DFT results

formula, symmetry, system, theory, electron mobility at 300 K (along the stress) [cm²/(V s)]
Al2PSb, P-4m2, -2% uniaxial strain along [100], PBEsol on HSE06 bands + spin-orbit coupling, 570.6